First-principles data

| Crystal | Symmetry | System | Functional | Result |
|---|---|---|---|---|
| KSrBr$_3$ | R$\bar{3}$, No. 148 | Se$_{\mathrm{Br}}$ center, 4.17% Se | HSE06 | lattice constant a 7.971 Å; lattice constant c 21.95 Å; mean distance from the doped site to its 4 nearest neighbours 3.266 Å; change in volume per atom 0.363 % |
| Ta4Nb2TiC7 | Cm | neutral Ta-on-Nb antisite (site 2 of 2), 42-atom cell, from the pure elements | PBEsol | formation energy -0.13 eV |
| CeMnNi$_4$ | F$\bar{4}$3m, No. 216 | Ba$_{\mathrm{Ce}}$ center, 1 in 4 | SevenNet-l3i5 (machine-learned potential) | substitution energy 3.38 eV |
| Mn3FeNi12 | Cmmm | neutral Mn vacancy (site 1 of 2), 32-atom cell | r²SCAN+rVV10 | density of states within about 0.4 eV of the Fermi level 0.664 states/eV per atom; spin polarisation near the Fermi level -43.81 %; net spin moment of the cell 40.09 μB; largest spin moment on one atom 3.667 μB |